According to DFT (r2SCAN), C solute occupying an interstitial site at a Σ75 (3 -4 0)/(2 -11 10) asymmetric boundary in bcc Mo, θ = 52.2° (site ranked 1 of 140 from the most stable by a learned potential, 0.67 solute atoms per nm²) (remark: not checked against measurements) has a segregation energy from its most stable site in bulk Mo (negative if bound) of -2.40 eV.